Relaxed structures from a DFT study of the reaction PH2* → PH* + H* (decomposition of an adsorbed fragment; the group's H moves to a surface Si atom that is three or more bonds from its site, and its P atom bonds to a surface Si atom that is bonded to its site) at two neighbouring rebonded atoms at a step's foot (Si-PH2 and Si-H) on otherwise clean Si(001)-2×1 with rebonded SB steps

They can include metastable forms and reference structures, such as a clean host or a free molecule. Learned potentials proposed many of the starting structures, and made any amorphous part.

A slab (H67PSi204), relaxed in r2SCAN+rVV10 with the first 128 atoms held:
272
Lattice="15.3748 0 0 0 30.7495 0 0 0 22.5" pbc="T T F"
H 1.922 0.789 6
H 5.766 0.789 6
H 9.609 0.789 6
H 13.453 0.789 6
H 1.922 3.055 6
H 5.766 3.055 6
H 9.609 3.055 6
H 13.453 3.055 6
H 1.922 4.633 6
H 5.766 4.633 6
H 9.609 4.633 6
H 13.453 4.633 6
H 1.922 6.899 6
H 5.766 6.899 6
H 9.609 6.899 6
H 13.453 6.899 6
H 1.922 8.476 6
H 5.766 8.476 6
H 9.609 8.476 6
H 13.453 8.476 6
H 1.922 10.742 6
H 5.766 10.742 6
H 9.609 10.742 6
H 13.453 10.742 6
H 1.922 12.32 6
H 5.766 12.32 6
H 9.609 12.32 6
H 13.453 12.32 6
H 1.922 14.586 6
H 5.766 14.586 6
H 9.609 14.586 6
H 13.453 14.586 6
H 1.922 16.164 6
H 5.766 16.164 6
H 9.609 16.164 6
H 13.453 16.164 6
H 1.922 18.43 6
H 5.766 18.43 6
H 9.609 18.43 6
H 13.453 18.43 6
H 1.922 20.007 6
H 5.766 20.007 6
H 9.609 20.007 6
H 13.453 20.007 6
H 1.922 22.273 6
H 5.766 22.273 6
H 9.609 22.273 6
H 13.453 22.273 6
H 1.922 23.851 6
H 5.766 23.851 6
H 9.609 23.851 6
H 13.453 23.851 6
H 1.922 26.117 6
H 5.766 26.117 6
H 9.609 26.117 6
H 13.453 26.117 6
H 1.922 27.695 6
H 5.766 27.695 6
H 9.609 27.695 6
H 13.453 27.695 6
H 1.922 29.961 6
H 5.766 29.961 6
H 9.609 29.961 6
H 13.453 29.961 6
Si 1.922 1.922 6.968
Si 5.766 1.922 6.968
Si 9.609 1.922 6.968
Si 13.453 1.922 6.968
Si 1.922 5.766 6.968
Si 5.766 5.766 6.968
Si 9.609 5.766 6.968
Si 13.453 5.766 6.968
Si 1.922 9.609 6.968
Si 5.766 9.609 6.968
Si 9.609 9.609 6.968
Si 13.453 9.609 6.968
Si 1.922 13.453 6.968
Si 5.766 13.453 6.968
Si 9.609 13.453 6.968
Si 13.453 13.453 6.968
Si 1.922 17.297 6.968
Si 5.766 17.297 6.968
Si 9.609 17.297 6.968
Si 13.453 17.297 6.968
Si 1.922 21.14 6.968
Si 5.766 21.14 6.968
Si 9.609 21.14 6.968
Si 13.453 21.14 6.968
Si 1.922 24.984 6.968
Si 5.766 24.984 6.968
Si 9.609 24.984 6.968
Si 13.453 24.984 6.968
Si 1.922 28.828 6.968
Si 5.766 28.828 6.968
Si 9.609 28.828 6.968
Si 13.453 28.828 6.968
Si 0 1.922 8.327
Si 3.844 1.922 8.327
Si 7.687 1.922 8.327
Si 11.531 1.922 8.327
Si 0 5.766 8.327
Si 3.844 5.766 8.327
Si 7.687 5.766 8.327
Si 11.531 5.766 8.327
Si 0 9.609 8.327
Si 3.844 9.609 8.327
Si 7.687 9.609 8.327
Si 11.531 9.609 8.327
Si 0 13.453 8.327
Si 3.844 13.453 8.327
Si 7.687 13.453 8.327
Si 11.531 13.453 8.327
Si 0 17.297 8.327
Si 3.844 17.297 8.327
Si 7.687 17.297 8.327
Si 11.531 17.297 8.327
Si 0 21.14 8.327
Si 3.844 21.14 8.327
Si 7.687 21.14 8.327
Si 11.531 21.14 8.327
Si 0 24.984 8.327
Si 3.844 24.984 8.327
Si 7.687 24.984 8.327
Si 11.531 24.984 8.327
Si 0 28.828 8.327
Si 3.844 28.828 8.327
Si 7.687 28.828 8.327
Si 11.531 28.828 8.327
Si 3.843 3.832 9.615
Si 11.532 3.832 9.615
Si 0.001 3.853 9.615
Si 7.688 3.852 9.615
Si 3.891 11.527 9.631
Si 7.675 11.525 9.627
Si 11.532 11.526 9.63
Si 15.355 11.524 9.622
Si 3.829 26.907 9.617
Si 7.637 26.922 9.618
Si 11.517 26.906 9.619
Si 15.326 26.923 9.618
Si 3.865 15.378 9.678
Si 7.661 15.375 9.681
Si 11.539 15.375 9.685
Si 15.352 15.374 9.68
Si 3.876 19.219 9.711
Si 7.659 19.221 9.715
Si 11.571 19.222 9.704
Si 15.353 19.222 9.712
Si -0.001 23.061 9.672
Si 3.885 23.064 9.666
Si 7.684 23.062 9.672
Si 11.579 23.065 9.664
Si 3.821 7.691 9.774
Si 7.682 7.705 9.775
Si 11.546 7.692 9.775
Si 15.371 7.713 9.786
Si 0.004 30.736 9.792
Si 3.846 30.722 9.784
Si 7.69 30.735 9.792
Si 11.533 30.723 9.783
Si 1.922 3.837 10.94
Si 5.765 3.829 10.937
Si 9.61 3.827 10.937
Si 13.454 3.841 10.939
Si 1.931 11.471 10.863
Si 9.594 11.473 10.915
Si 9.64 23.081 10.948
Si 1.887 26.933 10.887
Si 9.572 26.936 10.885
Si 5.801 11.555 11.007
Si 13.444 11.567 10.964
Si 9.594 15.348 10.99
Si 1.923 15.352 10.974
Si 1.929 19.209 11.016
Si 9.624 19.233 10.999
Si 1.948 23.07 10.957
Si 5.725 26.865 10.97
Si 13.415 26.868 10.971
Si 5.762 15.408 11.097
Si 13.444 15.415 11.089
Si 5.786 23.03 11.075
Si 13.479 23.032 11.075
Si 1.909 7.73 11.233
Si 5.734 7.707 11.187
Si 9.627 7.686 11.184
Si 13.455 7.75 11.236
Si 5.762 19.227 11.184
Si 13.459 19.237 11.173
Si 1.932 30.694 11.227
Si 5.764 30.68 11.227
Si 9.619 30.693 11.227
Si 13.452 30.685 11.225
Si 1.926 13.36 12.181
Si 1.917 25.037 12.206
Si 9.61 25.042 12.206
Si 9.562 13.369 12.253
Si 1.931 17.255 12.327
Si 9.609 17.288 12.306
Si 1.947 21.168 12.304
Si 9.643 21.186 12.299
Si 5.863 5.669 12.446
Si 9.503 5.66 12.449
Si 13.426 13.45 12.366
Si 5.777 13.457 12.406
Si 5.791 24.984 12.357
Si 13.482 24.986 12.356
Si 2.03 2.001 12.458
Si 5.664 1.992 12.455
Si 9.717 1.997 12.459
Si 13.351 1.999 12.453
Si 1.812 5.67 12.46
Si 13.556 5.68 12.458
Si 5.71 9.737 12.493
Si 9.627 9.714 12.468
Si 1.905 9.808 12.513
Si 13.445 9.836 12.544
Si 13.47 17.285 12.549
Si 1.843 28.635 12.54
Si 9.53 28.637 12.537
Si 5.783 17.276 12.573
Si 5.758 21.192 12.558
Si 13.452 21.193 12.558
Si 5.872 28.621 12.554
Si 13.561 28.627 12.554
Si 0.002 2.895 13.193
Si 7.688 2.896 13.19
Si 3.84 4.773 13.188
Si 11.532 4.773 13.188
Si 3.851 27.728 13.347
Si 11.541 27.736 13.343
Si 3.785 13.029 13.585
Si 11.467 13.03 13.623
Si 0.045 13.064 13.565
Si 3.803 25.277 13.574
Si 11.496 25.29 13.573
Si 0.042 25.479 13.615
Si 7.725 25.502 13.61
Si 7.672 9.893 13.735
Si 3.817 10.534 13.731
Si 11.484 10.525 13.729
Si 0.006 10.594 13.703
Si 7.734 13.429 13.742
Si 0.109 17.17 13.826
Si 3.756 17.159 13.827
Si 11.449 17.241 13.797
Si 7.818 17.255 13.833
Si 0.115 21.276 13.788
Si 7.803 21.329 13.771
Si 3.738 21.376 13.829
Si 11.435 21.423 13.821
Si 3.848 2.545 13.905
Si 11.536 2.546 13.905
Si 7.682 5.13 13.898
Si 15.371 5.123 13.907
Si 0.032 27.981 13.988
Si 7.72 27.991 13.991
Si 0.957 23.463 14.422
Si 8.658 23.501 14.412
Si 10.56 15.097 14.484
Si 0.755 15.033 14.741
Si 3.046 15.022 14.714
Si 3.06 19.261 14.724
Si 10.733 19.324 14.707
Si 0.792 19.233 14.823
Si 8.465 19.313 14.828
Si 3.185 23.428 15.047
H 3.807 10.041 15.138
H 11.47 10.047 15.142
P 7.508 11.64 15.142
Si 8.349 15.29 15.068
Si 10.886 23.458 15.064
H 8.86 11.622 15.587

A slab (H67PSi204), relaxed in r2SCAN+rVV10 with the first 128 atoms held:
272
Lattice="15.3748 0 0 0 30.7495 0 0 0 22.5" pbc="T T F"
H 1.922 0.789 6
H 5.766 0.789 6
H 9.609 0.789 6
H 13.453 0.789 6
H 1.922 3.055 6
H 5.766 3.055 6
H 9.609 3.055 6
H 13.453 3.055 6
H 1.922 4.633 6
H 5.766 4.633 6
H 9.609 4.633 6
H 13.453 4.633 6
H 1.922 6.899 6
H 5.766 6.899 6
H 9.609 6.899 6
H 13.453 6.899 6
H 1.922 8.476 6
H 5.766 8.476 6
H 9.609 8.476 6
H 13.453 8.476 6
H 1.922 10.742 6
H 5.766 10.742 6
H 9.609 10.742 6
H 13.453 10.742 6
H 1.922 12.32 6
H 5.766 12.32 6
H 9.609 12.32 6
H 13.453 12.32 6
H 1.922 14.586 6
H 5.766 14.586 6
H 9.609 14.586 6
H 13.453 14.586 6
H 1.922 16.164 6
H 5.766 16.164 6
H 9.609 16.164 6
H 13.453 16.164 6
H 1.922 18.43 6
H 5.766 18.43 6
H 9.609 18.43 6
H 13.453 18.43 6
H 1.922 20.007 6
H 5.766 20.007 6
H 9.609 20.007 6
H 13.453 20.007 6
H 1.922 22.273 6
H 5.766 22.273 6
H 9.609 22.273 6
H 13.453 22.273 6
H 1.922 23.851 6
H 5.766 23.851 6
H 9.609 23.851 6
H 13.453 23.851 6
H 1.922 26.117 6
H 5.766 26.117 6
H 9.609 26.117 6
H 13.453 26.117 6
H 1.922 27.695 6
H 5.766 27.695 6
H 9.609 27.695 6
H 13.453 27.695 6
H 1.922 29.961 6
H 5.766 29.961 6
H 9.609 29.961 6
H 13.453 29.961 6
Si 1.922 1.922 6.968
Si 5.766 1.922 6.968
Si 9.609 1.922 6.968
Si 13.453 1.922 6.968
Si 1.922 5.766 6.968
Si 5.766 5.766 6.968
Si 9.609 5.766 6.968
Si 13.453 5.766 6.968
Si 1.922 9.609 6.968
Si 5.766 9.609 6.968
Si 9.609 9.609 6.968
Si 13.453 9.609 6.968
Si 1.922 13.453 6.968
Si 5.766 13.453 6.968
Si 9.609 13.453 6.968
Si 13.453 13.453 6.968
Si 1.922 17.297 6.968
Si 5.766 17.297 6.968
Si 9.609 17.297 6.968
Si 13.453 17.297 6.968
Si 1.922 21.14 6.968
Si 5.766 21.14 6.968
Si 9.609 21.14 6.968
Si 13.453 21.14 6.968
Si 1.922 24.984 6.968
Si 5.766 24.984 6.968
Si 9.609 24.984 6.968
Si 13.453 24.984 6.968
Si 1.922 28.828 6.968
Si 5.766 28.828 6.968
Si 9.609 28.828 6.968
Si 13.453 28.828 6.968
Si 0 1.922 8.327
Si 3.844 1.922 8.327
Si 7.687 1.922 8.327
Si 11.531 1.922 8.327
Si 0 5.766 8.327
Si 3.844 5.766 8.327
Si 7.687 5.766 8.327
Si 11.531 5.766 8.327
Si 0 9.609 8.327
Si 3.844 9.609 8.327
Si 7.687 9.609 8.327
Si 11.531 9.609 8.327
Si 0 13.453 8.327
Si 3.844 13.453 8.327
Si 7.687 13.453 8.327
Si 11.531 13.453 8.327
Si 0 17.297 8.327
Si 3.844 17.297 8.327
Si 7.687 17.297 8.327
Si 11.531 17.297 8.327
Si 0 21.14 8.327
Si 3.844 21.14 8.327
Si 7.687 21.14 8.327
Si 11.531 21.14 8.327
Si 0 24.984 8.327
Si 3.844 24.984 8.327
Si 7.687 24.984 8.327
Si 11.531 24.984 8.327
Si 0 28.828 8.327
Si 3.844 28.828 8.327
Si 7.687 28.828 8.327
Si 11.531 28.828 8.327
Si 3.843 3.832 9.615
Si 11.533 3.832 9.615
Si 0.001 3.854 9.615
Si 7.689 3.852 9.615
Si 3.883 11.523 9.636
Si 7.666 11.523 9.624
Si 11.522 11.53 9.633
Si 15.355 11.524 9.62
Si 3.829 26.907 9.618
Si 7.638 26.922 9.618
Si 11.517 26.907 9.618
Si 15.326 26.922 9.619
Si 3.866 15.378 9.679
Si 7.666 15.376 9.679
Si 11.55 15.377 9.679
Si 15.356 15.377 9.675
Si 3.872 19.22 9.708
Si 7.659 19.22 9.715
Si 11.567 19.22 9.709
Si 15.349 19.221 9.713
Si 3.886 23.064 9.667
Si 7.682 23.062 9.672
Si 11.578 23.065 9.664
Si 15.373 23.061 9.671
Si 3.822 7.691 9.774
Si 7.688 7.705 9.776
Si 11.549 7.692 9.775
Si 15.369 7.714 9.79
Si 0.004 30.735 9.792
Si 3.847 30.722 9.784
Si 7.691 30.735 9.793
Si 11.534 30.723 9.783
Si 1.922 3.837 10.939
Si 5.766 3.827 10.936
Si 9.611 3.83 10.938
Si 13.454 3.843 10.94
Si 1.927 11.478 10.878
Si 9.577 11.483 10.916
Si 9.638 23.074 10.947
Si 1.887 26.933 10.887
Si 9.574 26.931 10.885
Si 5.792 11.554 11.009
Si 13.442 11.573 10.957
Si 1.922 15.355 10.973
Si 9.607 15.359 10.979
Si 1.927 19.212 11.015
Si 9.619 19.219 11.007
Si 1.949 23.071 10.957
Si 5.727 26.863 10.971
Si 13.415 26.866 10.972
Si 5.767 15.41 11.092
Si 13.455 15.421 11.084
Si 5.787 23.028 11.077
Si 13.479 23.029 11.075
Si 1.91 7.728 11.235
Si 5.739 7.701 11.184
Si 9.635 7.696 11.188
Si 13.453 7.758 11.242
Si 5.759 19.23 11.177
Si 13.457 19.231 11.178
Si 1.932 30.694 11.227
Si 5.764 30.68 11.227
Si 9.62 30.692 11.227
Si 13.452 30.685 11.226
Si 1.923 13.371 12.189
Si 9.586 13.385 12.232
Si 1.918 25.038 12.206
Si 9.609 25.036 12.206
Si 1.931 17.259 12.325
Si 9.622 17.278 12.316
Si 1.947 21.17 12.304
Si 9.642 21.179 12.297
Si 5.865 5.666 12.445
Si 9.507 5.665 12.449
Si 5.782 13.456 12.397
Si 13.431 13.457 12.354
Si 5.793 24.982 12.359
Si 13.483 24.983 12.356
Si 2.03 2.002 12.458
Si 5.664 1.991 12.456
Si 9.718 1.998 12.459
Si 13.351 1.999 12.454
Si 1.812 5.669 12.461
Si 13.556 5.684 12.459
Si 5.707 9.725 12.495
Si 9.648 9.729 12.472
Si 1.911 9.798 12.53
Si 13.432 9.852 12.545
Si 1.844 28.635 12.539
Si 9.533 28.632 12.539
Si 5.78 17.282 12.562
Si 13.466 17.279 12.557
Si 5.759 21.189 12.561
Si 13.453 21.19 12.556
Si 5.873 28.62 12.554
Si 13.561 28.625 12.555
Si 0.001 2.896 13.193
Si 7.689 2.896 13.189
Si 3.841 4.773 13.189
Si 11.533 4.776 13.19
Si 3.851 27.728 13.345
Si 11.542 27.73 13.349
Si 3.793 13.039 13.58
Si 0.041 13.078 13.567
Si 11.462 13.099 13.603
Si 3.804 25.277 13.575
Si 11.496 25.277 13.573
Si 0.042 25.481 13.615
Si 7.728 25.495 13.612
Si 7.689 9.9 13.719
Si 0 10.607 13.682
Si 3.828 10.551 13.698
Si 11.49 10.587 13.744
Si 7.751 13.42 13.696
Si 0.11 17.168 13.827
Si 3.758 17.173 13.822
Si 11.449 17.169 13.813
Si 7.812 17.296 13.818
Si 0.114 21.279 13.787
Si 7.806 21.323 13.776
Si 3.739 21.382 13.83
Si 11.434 21.386 13.816
Si 3.848 2.545 13.904
Si 11.536 2.547 13.904
Si 7.685 5.131 13.897
Si 15.371 5.124 13.907
Si 0.032 27.981 13.987
Si 7.721 27.986 13.989
Si 0.959 23.466 14.421
Si 8.659 23.492 14.417
Si 3.032 15.03 14.665
Si 3.059 19.269 14.726
Si 10.783 19.275 14.749
Si 0.747 15.038 14.761
Si 0.792 19.235 14.816
Si 8.507 19.317 14.828
Si 10.833 15.089 14.896
Si 8.432 15.301 14.957
H 11.483 10.081 15.147
P 7.938 11.646 15.118
Si 3.186 23.432 15.052
Si 10.886 23.433 15.052
H 6.595 11.69 15.59
H 7.923 15.234 16.358
